Simulation summary

We ran r2SCAN on a neutral vacant sulfur site (VS) in SnMgAg$_{2}$S$_{4}$ in I$\bar{4}$ (μ_S at the S-rich limit) and found that its ΔE$_{f}$ without atomic relaxation is 2.88 eV and its change in total magnetic moment is 0.0 μB.

We ran r2SCAN on a random alloy of Nb2Ga0.25Sn0.75C in P63/mmc and found that its mean atomic volume is 16 A^3/atom.

We ran HSE06 on a (101)-oriented PbOHCl surface in Pnma (terminated by Cl over H, from the bulk band edges) and found that its electron affinity (EA) is 2.3 eV.

When a nitrogen substitutional on oxygen (NO) in Y$_{7}$LaO$_{12}$ in C2/c (8f lattice site located at 0.11, 0.13, 0.76) is calculated with HSE06, the (3+/2+) charge transition level above the VBM is 1.21 eV, the (3+/2+) charge transition level below the CBM is 4.36 eV, the (0/-) charge transition level above the VBM is 2.42 eV and the (0/-) charge transition level below the CBM is 3.15 eV.

When Ga vacancy in GaAl3As4 in P-43m is calculated with r2SCAN with HSE06 band edges, the ZPL for capture of a valence-band hole (initial charge state -2) is 0.95 eV, the reorganisation energy λ for hole capture by a centre of charge -2 is 0.15 eV, the mean energy of the phonons coupled to hole capture by a centre of charge -2 is 22 meV, the Huang–Rhys factor (lower bound) for hole capture in the -2 charge state is 6.8, the classical barrier for nonradiative hole capture in charge state -2 is 1.09 eV and the luminescence peak if a centre of charge -2 captures a hole radiatively is 0.81 eV.

We ran r2SCAN+rVV10 on Ba$_{2}$P in P$\bar{3}$m1 and found that its monolayer thickness between outermost atomic centers is 3.40 angstrom, its strain ε of the layer when freed from the bulk is 0.0 %, its basal spacing of the crystal is 8.14 angstrom and its shortest interatomic distance between layers is 5.42 angstrom.

We ran r2SCAN with HSE06 band edges on a tin-on-beryllium antisite defect (SnBe) in SnBeAg$_{2}$S$_{4}$ in I$\bar{4}$ (remark: further charges may be stable) and found that its (2+/0) charge transition level above the VBM is 1.18 eV and its (2+/0) charge transition level below the CBM is 0.89 eV.

When an interstitial carbon atom adjacent to a tellurium substitutional ($\mathrm{C_{i}}$–$\mathrm{Te_{Si}}$) in diamond cubic Si in Fd$\bar{3}$m is calculated with HSE06 (remark: the host may rearrange around Te_Si–C_i(+1)), the pair binding energy for E$_{F}$ = E$_{v}$ + E$_{g}$/2 (positive if bound) is 1.07 eV.

When a (20$\bar{1}$)-oriented ZnCu$_{2}$GeTeS$_{3}$ surface in Cm (terminated by Cu$_{2}$TeS over Zn, from the bulk band edges) is calculated with r2SCAN, the ionization potential is 5.2 eV.

We ran HSE06 on a (01$\bar{2}$)-oriented C$_{12}$H$_{12}$Br$_{2}$N$_{2}$Zn surface in P$\bar{1}$ (terminated by Br over H, from the bulk band edges) and found that its ionization potential is 7.2 eV.

When a random alloy of Cu3V0.5P1.5O8 in P-1 is calculated with r2SCAN, the ΔE$_{mix}$ is 4.4 meV per atom, the Ω (regular solution model) is 0.153 eV per shared site, the net spin moment m$_{s}$ is 0.00 μB per atom, the crystallographic density D$_{x}$ is 4.46 g/cm³ and the unit-cell volume increase over the Vegard value is -0.1 %.

We ran r2SCAN+U on a (101)-oriented CrRb$_{2}$F$_{5}$ surface in Pnma (terminated by Rb over 2 F) and found that its surface energy is 0.3 J m⁻².